Simulation summary

Calculations on O at an interstitial site (O$_{\mathrm{i}}$) in 3C-carborundum in F-43m (charge-neutral) with r2SCAN + T-matrix and Boltzmann transport (remark: this method missed its lab check; rough, as an atom is too loosely held to be harmonic) yield a threshold defect concentration (lowering the lattice thermal conductivity at 300 K by 10%) of 7.1e+18 cm⁻³ and a threshold defect concentration (lowering the lattice thermal conductivity at 300 K by 50%) of 1.1e+20 cm⁻³.